Calculated properties

rev-vdW-DF2 run on reaction Mo(C6H6)(CO)3* → Mo(cyclo[CCHCHCHCHCH])(CO)3* + H* on Mo(110) precovered with 11.4 O per nm², supercell area of 1.75 nm² (remark: this method missed its lab check on clean surfaces' barriers; the layer rearranges into a higher form than its reference, and a lower one may exist; the layer has a lower arrangement that the search missed) finished: forward barrier E_a,fwd, referenced to the adsorbed reactant = 1.84 eV
scalar-relativistic Hartree-Fock run on an isolated pair of neutral Ga and Br atoms, lowest electronic state found, relative to the separate atoms (remark: not checked against measurements) finished: energy relative to the separated atoms at R = 0.25 Å = 10992.6 eV, energy relative to the separated atoms at R = 0.3 Å = 7167.5 eV, energy relative to the separated atoms at R = 0.35 Å = 4750.1 eV, energy relative to the separated atoms at R = 0.4 Å = 3304.5 eV, energy relative to the separated atoms at R = 0.45 Å = 2379.7 eV, energy relative to the separated atoms at R = 0.5 Å = 1729.5 eV